Calculations on neutral B in an interstitial position in SSb3Te2 (P-3m1) (periodic cell with 48 atoms) with r2SCAN+D3(BJ) yield a largest displacement magnitude among host-lattice atoms of 1.424 Å.

Calculations on a (100) slab of Fe2NiP (I-4) (8.9 Å slab) with r2SCAN meta-GGA yield a magnetization M of 1.4 Bohr magnetons per atom.

With optB88-vdW, we obtain for a Cd substitutional on Ag in AgCuSr6 (P-31c) (1 out of 4) (remark: doubtful: it includes the strain energy of another functional's geometry) a substitutional energy of 0.3 eV.

Calculations on a (010)-oriented film of Ga4PdPtSc2 (around 8 Å in thickness, indices relative to the ordered structure's axes, outermost Ga exchanged for Sn) with DFT (PBEsol) yield an avg. NN distance rNN of 2.579 Å, a distance between the outermost atomic planes of 7.297 Å and a separation between a replacement atom and the closest atom in the rest of the thin film of 2.596 Å.

Calculations on a neutral Si monovacancy in CHf3Si (Cmcm) (30 atoms per supercell, pure elements as reference) with SevenNet-0 (machine-learned potential) yield a formation energy of 3.0 eV.

With MACE-MPA-0 (machine-learned potential), we obtain for Rh substituting for Ni in NiSi2 (Fm-3m) (1 in 8) a substitutional energy of -0.6 eV.

With r2SCAN+rVV10+SOC, we obtain for a neutral Ru monovacancy in Ge2RuZr2 (P4/mbm) (30 atoms per supercell, pure elements as reference) (remark: doubtful: it includes the strain energy of another functional's geometry) a formation energy of 2.4 eV.

Calculations on Ag5Au6In (Immm) with DFT (PBEsol) yield a DOS within ~0.4 eV of EF of 0.282 states/eV per atom, a modulus of rigidity (Hill average) of 26.92 GPa, a Young's modulus E in the Hill approximation of 75.92 GPa, a Poisson's ratio (Hill) of 0.410, a longitudinal wave speed cL in a polycrystal of 3.446 km/s and a speed of sound (shear waves, polycrystal) of 1.347 km/s.

With AM05, we obtain for the neutral Sn self-interstitial in O7Si2SnZn (C2/c) (44 atoms per supercell, pure elements as reference) (remark: doubtful: it includes the strain energy of another functional's geometry) a formation energy of 4.0 eV.

Calculations on a (010) slab of AlGa3Pt2Sc2 (Cm) (4.2 Å slab) with r2SCAN+SOC (remark: doubtful: it includes the strain energy of another functional's geometry) yield a surface formation energy of 1.6 J/m².

With r2SCAN meta-GGA, we obtain for neutral antisite Mn on the Ga sublattice (6-fold site) in Fe6Ga6Mn (Immm) (26 atoms per supercell, pure elements as reference) (remark: doubtful: it includes the strain energy of another functional's geometry) a formation energy of 0.9 eV.

Calculations on AlO6ScY2 (R-3) with N12 (remark: doubtful: it includes the strain energy of another functional's geometry) yield a formation energy of -3.4 eV/atom.

Calculations on a two-dimensional structure of Hf2Se6Ta (C2/m) (1L nanosheet) with rev-vdW-DF2 (remark: doubtful) yield a work function Φ of 5.1 eV.

With DFT-LDA, we obtain for a neutral Pd vacancy (site 5 of 5) in TaFePd14 (P4/mmm) (32-atom cell) a DOS within ~0.4 eV of EF of 0.989 states/eV per atom, a spin polarization near the Fermi level of -11.20 %, a total spin magnetic moment of the cell of 8.128 Bohr magnetons and a maximum site-projected spin moment of 3.198 Bohr magnetons.

With PET-OMat-S (machine-learned potential), we obtain for CoGa2Ir (P4/mmm) a second-order elastic constant C44 of 76.34 GPa, a Poisson's ratio (Hill) of 0.333, a longitudinal wave speed cL in a polycrystal of 4.785 km/s, a speed of sound (shear waves, polycrystal) of 2.397 km/s and a Debye temperature from elastic wave velocities of 339.1 K.

With r2SCAN+D3(BJ), we obtain for CdK2S4Sn (C2) a hole conductivity effective mass (directional harmonic mean) of 0.964 m0.

Calculations on a (001) slab of Au2Pd3Sn2 (C2/m) (19.6 Å slab) with PET-OMAD-S (machine-learned potential) yield a surface formation energy of 1.0 J/m².

With r2SCAN+rVV10, we obtain for the (101) surface of Ti3WIr2 (P4/mmm) (8.8 Å film) a surface formation energy of 3.3 J/m².

Calculations on AsBaO5Sc (C2/c) with HSE06 hybrid DFT yield a calculated width of the largest electronic gap close to EF of 4.858 eV and a calculated HOMO-LUMO gap of 4.858 eV.

With DFT-LDA, we obtain for Hf3Ru4Al (Pmmm) (remark: doubtful: it includes the strain energy of another functional's geometry) a formation energy of -0.8 eV/atom.

Calculations on a neutral Se-on-Ni antisite (next to 2 S and 4 Se) in a sheet of Ni2Se3S (36-atom cell, from the pure elements) with rMS-RPBEl (remark: doubtful: it includes the strain energy of another functional's geometry) yield a formation energy of 1.9 eV.

With DFT (PBEsol), we obtain for a (100) slab of O4VZn2 (C2/m) (15.2 Å slab) a magnetization M of 0.1 Bohr magnetons per atom.

Calculations on an In substitutional on Pd (4-fold site) in IrLa2Pd3Sn4 (C222) (1 out of 9) with GAM (remark: doubtful: it includes the strain energy of another functional's geometry) yield a substitutional energy of 1.2 eV.

Calculations on a Cu substitutional on Ag in AgCo4Hf (F-43m) (1 out of 4) with HSE06 hybrid DFT (remark: doubtful: it includes the strain energy of another functional's geometry) yield a substitutional energy of -0.1 eV.

With r2SCAN meta-GGA, we obtain for a (100) slab of CdS3Te2Zn4 (Imm2) (8.1 Å slab) an E_vac − E_VBM of 5.5 eV.

Calculations on a (010) slab of FeGeTa (Pnma) (7.6 Å slab) with MACE-MPA-0 (machine-learned potential) yield a surface formation energy of 2.2 J/m².

With DSH, we obtain for a Sb substitutional on Se (3-fold site) in BaCd2Cs2Se4 (C2/m) (1 out of 12) (remark: doubtful) a calculated width of the largest electronic gap close to EF of 1.579 eV.

Calculations on a sheet of Mn2NiO8 (P-3) (3 layers) with DFT-LDA yield an E_vac − E_VBM of 7.7 eV.

Calculations on the (110) surface of half-Heusler VRuSb (F-43m) (8.4 Å film) with MACE-MPA-0+D3(BJ) (machine-learned potential) yield a surface formation energy of 1.9 J/m².

Calculations on Au substituting for Ag in Cs3K2AgSb2 (R-3m) (1 in 4) with B3LYP yield a calculated width of the largest electronic gap close to EF of 1.767 eV and a calculated HOMO-LUMO gap of 1.767 eV.

Calculations on a two-dimensional structure of BiGe2Sb3Te8 (Pm) (1L nanosheet) with rev-vdW-DF2 yield a hole conductivity effective mass (directional harmonic mean) of 0.422 m0.

With r2SCAN meta-GGA, we obtain for a neutral Sr vacancy (site 2 of 2) in Sr3HfAl2O9 (P-3m1) (45-atom cell) a mean outward relaxation of the nearest neighbours around the defect of 0.083 Å and a largest displacement magnitude among host-lattice atoms of 0.101 Å.